DFT results

Formula  Symmetry  Case  Theory  Strain perpendicular to the (0001) plane [%]
ZnPb2SnO5  P3m1  (0001) biaxial strain, ε = +0.8%  rev-vdW-DF2  -0.934